Calculated properties

When ScB7N8 (#8) (+3% uniaxial strain along [010]) is calculated with LDA (remark: doubtful), the hole effective mass (harmonic mean over directions) is 1.965 mₑ. We ran LDA on lutetium aluminum oxide (LuAl3O6) (#146) (remark: doubtful) and found that its hole effective mass (harmonic mean over directions) is 2.316 mₑ. We ran MS2 on magnesium lanthanum tantalum oxide (Mg2LaTaO6) (#148) (+2% biaxial strain in the (0001) plane) (remark: doubtful) and found that its hole effective mass (harmonic mean over directions) is 1.380 mₑ. We ran r2SCAN on scandium indium aluminum nitride (ScIn2Al3N6) (#156) and found that its hole effective mass (harmonic mean over directions) is 0.667 mₑ.